Calculated properties

With LAK on r2SCAN geometries, we obtain for an In atom (bonded to 5 O; to 6 O without the defect; 3.58 Å from the defect) at interstitial H (charge +1; as a hydroxyl; nearest metals In at 2.5 Å, In at 2.6 Å, In at 2.8 Å, In at 2.9 Å and In at 2.9 Å) in amorphous oxide of In and Ga in the atomic ratio 3:1 (remark: such values missed their lab check, which had only other elements; a learned potential made the glass) a nuclear quadrupole interaction constant C_Q(¹¹⁵In) of -153 MHz.
Calculations on an In atom (with a share of the trapped electrons; neighbours O at 2.20, 2.21, 2.26 and 2.32 Å; nearest metal In at 3.08 Å; 5.86 Å from the defect) at interstitial H (charge -1; as a hydroxyl; nearest metals Zn at 2.6 Å, In at 2.7 Å, In at 2.8 Å, Zn at 2.9 Å and In at 3.1 Å) in amorphous oxide of In and Zn in the atomic ratio 2:1 with HSE06 on r2SCAN geometries (remark: such values missed their lab check, which had only other elements; a learned potential made the glass; it may ionize in a larger cell; metals trap two of the electrons, and in HSE06 such forms are almost never as stable as charge +1) yield a nuclear quadrupole interaction constant C_Q(¹¹⁵In) of 329 MHz and an asymmetry parameter of the nuclear quadrupole interaction of 0.61.
Calculations on an In atom (bonded to 6 O at 2.14 to 2.30 Å) in amorphous InGaZnO4 of low density (5.24 g/cm³) (defect-free, quenched sample 2) with r2SCAN with semicore states (remark: such values missed their lab check, which had only other elements; a learned potential made the glass) yield a nuclear quadrupole interaction constant C_Q(¹¹⁵In) of 61 MHz.
With DFT-r2SCAN, we obtain for an In atom (bonded to 5 O at 2.08 to 2.19 Å) (the higher in coupling of 2 such) in amorphous In-Ga-Zn oxide (In:Ga:Zn = 2:1:1) (defect-free, quenched sample 1) (remark: such values missed their lab check, which had only other elements; a learned potential made the glass) a nuclear quadrupole interaction constant C_Q(¹¹⁵In) of -140 MHz and an asymmetry parameter of the nuclear quadrupole interaction of 0.47.
Calculations on an In atom (bonded to 5 O at 2.07 to 2.15 Å) in amorphous In-Ga-Zn oxide (In:Ga:Zn = 3:1:1) (defect-free, quenched sample 4) with r2SCAN with semicore states (remark: such values missed their lab check, which had only other elements; a learned potential made the glass) yield a nuclear quadrupole interaction constant C_Q(¹¹⁵In) of 216 MHz.
Calculations on an In atom (neighbours O at 2.01, 2.05, 2.08, 2.26 and 2.34 Å; nearest metal In at 3.27 Å; 2.51 Å from the defect) at an O vacancy (charge +2; the missing O was bonded to 3 In and 1 Zn; nearest metals In at 2.5 Å, In at 2.5 Å, In at 2.6 Å, Zn at 2.7 Å and In at 3.3 Å) in a-InGaZnO (In:Ga:Zn = 10:1:1) with LAK on r2SCAN geometries (remark: such values missed their lab check, which had only other elements; a learned potential made the glass; the sign means little, as η is near 1) yield a nuclear quadrupole interaction constant C_Q(¹¹⁵In) of -270 MHz and an asymmetry parameter of the nuclear quadrupole interaction of 0.98.
With LAK on r2SCAN geometries, we obtain for an In atom (bonded to 6 O; 3.99 Å from the defect) at an O vacancy holding one H (charge +1; as H on metal; the missing O was bonded to 3 In and 1 Zn; nearest metals In at 2.0 Å, In at 2.2 Å, Zn at 2.3 Å, In at 2.4 Å and Zn at 3.2 Å) in amorphous In-Ga-Zn oxide (In:Ga:Zn = 4:1:1) (remark: such values missed their lab check, which had only other elements; a learned potential made the glass) a nuclear quadrupole interaction constant C_Q(¹¹⁵In) of 205 MHz.
Calculations on an In atom (bonded to 5 O; 3.78 Å from the defect) at interstitial H (charge -1; as a hydroxyl; nearest metals In at 2.6 Å, In at 2.8 Å, In at 2.9 Å, Ga at 3.0 Å and In at 3.1 Å) in a-InGaZnO (In:Ga:Zn = 2:2:1) with DFT-r2SCAN (remark: such values missed their lab check, which had only other elements; a learned potential made the glass; the structure isn't a minimum in HSE06; metals trap two of the electrons, and in HSE06 such forms are almost never as stable as charge +1; includes a lasting rearrangement of the glass) yield a nuclear quadrupole interaction constant C_Q(¹¹⁵In) of 151 MHz and an asymmetry parameter of the nuclear quadrupole interaction of 0.64.
Calculations on an In atom (bonded to 5 O; to 6 O without the defect; 2.48 Å from the defect) at an O vacancy (charge +2; the missing O was bonded to 2 In, 1 Ga and 1 Zn; nearest metals In at 2.4 Å, In at 2.5 Å, Zn at 2.6 Å, Ga at 2.8 Å and Zn at 2.9 Å) in a-InGaZnO (In:Ga:Zn = 2:1:3) with HSE06 on r2SCAN geometries (remark: such values missed their lab check, which had only other elements; a learned potential made the glass) yield a nuclear quadrupole interaction constant C_Q(¹¹⁵In) of -240 MHz.
Calculations on an In atom (bonded to 5 O at 2.03 to 2.21 Å) in amorphous In-Ga-Zn oxide (In:Ga:Zn = 4:2:3) (defect-free, quenched sample 5) with r2SCAN with semicore states (remark: such values missed their lab check, which had only other elements; a learned potential made the glass) yield a nuclear quadrupole interaction constant C_Q(¹¹⁵In) of -223 MHz.
With HSE06 on r2SCAN geometries, we obtain for an In atom (bonded to 6 O at 2.14 to 2.39 Å) in amorphous In-Zn oxide (In:Zn = 5:1) (defect-free, quenched sample 2) (remark: such values missed their lab check, which had only other elements; a learned potential made the glass; the sign means little, as η is near 1) a nuclear quadrupole interaction constant C_Q(¹¹⁵In) of -124 MHz.
With r2SCAN with semicore states, we obtain for an In atom (bonded to 6 O at 2.10 to 2.45 Å) in a-InGaZnO (In:Ga:Zn = 3:2:1) (defect-free, quenched sample 2) (remark: such values missed their lab check, which had only other elements; a learned potential made the glass) a nuclear quadrupole interaction constant C_Q(¹¹⁵In) of -259 MHz.